Computed values

bixbyite In2O3 (Ia-3), Sn on In's site next to a vacancy of In, charge -1, spin 1/2, on the In site with 6 O at a mean 2.18 Å and the In site with 6 O at a mean 2.19 Å, about C1 symmetry, nucleus: In with 6 O at 2.16 to 2.20 Å, 2.2 Å from the atom with the most spin | DD-PBE0 on HSE06 geometries (remark: this charge is never the stable one; the isotropic part lacks core polarization) | isotropic hyperfine coupling constant a_iso for ¹¹⁵In -158 MHz | anisotropic ¹¹⁵In hyperfine interaction constant b (A∥ = a + 2b) -0.67 MHz